First-principles data

When S diffusion along the Σ13 (431)[-111] symmetric tilt grain boundary in fcc Cu is calculated with RPBE (remark: the same calculation in r2SCAN missed its lab check), the solute segregation energy from the preferred site in bulk copper (negative for binding) is -0.93 eV.